Computed values

surface-hydroxylated m-HfO2(001) (7.6 OH_br/nm²), Hf atom (in C9H24HfN3; bonded to 3 N, and to 3 O of the surface) of the adsorbed product of the step O-H* + Hf(NEtMe)4 → O-Hf(NEtMe)3* + HNEtMe, at a coverage of 0.95/nm² by r²SCAN ΔSCF on r²SCAN+rVV10 geometries (remark: its lab check passed, but had no case like this; its calibration, in a metal, may not carry over; the product may have lower forms; less sure for a transition metal in a compound) -> core-level Hf 4f7/2 binding energy (from the vacuum level of the adsorbate-free surface, calibrated to one measured line) 20.64 eV